Simulation summary

At the r2SCAN+rVV10 level, HF adsorbed on the clean MgO(100) surface (coverage 0.71 per nm², reacted: split into F (on Mg) and H (on O), 1 F-H bond opened) shows a length of the shortest adsorbate-to-surface F-Mg bond of 1.94 Å, a length of the shortest adsorbate-to-surface H-O bond of 1.04 Å and a shortest H-bond distance r(H···F), surface O-H donor of 1.39 Å.